DFT results

formula  space group  method  remark  result  experimental value
triclinic ordered Sr₀.₅Ca₀.₅Ge₂O₅  P1  r²SCAN  doubtful  strong optical absorption onset E_onset at 10 μm⁻¹ 4.888 eV; reflectance at 589 nm 9.874 %; n(589 nm) 1.916; imaginary refractive index (589 nm) 0.000; n(193 nm) 2.151; imaginary refractive index (193 nm) 0.380  -
ZnTe  C222  PBEsol  -  strong optical absorption onset E_onset at 10 μm⁻¹ 2.131 eV; reflectance at 589 nm 43.68 %; n(589 nm) 4.859; imaginary refractive index (589 nm) 0.431; n(193 nm) 1.044; imaginary refractive index (193 nm) 2.250  ZnTe (F-43m): refractive index 3.1 (300 K, near the band gap, on its long-wavelength side)
Rb2Tl4TaNbSe8  P-42m  HLE16  -  strong optical absorption onset E_onset at 10 μm⁻¹ 2.387 eV; reflectance at 589 nm 23.58 %; n(589 nm) 2.888; imaginary refractive index (589 nm) 0.005; n(193 nm) 1.446; imaginary refractive index (193 nm) 1.875  -
monoclinic Cd₂ZnHg₃S₃Se₃  Cm  HSE06  -  strong optical absorption onset E_onset at 10 μm⁻¹ 2.451 eV; n(193 nm) 2.548; imaginary refractive index (193 nm) 1.646  -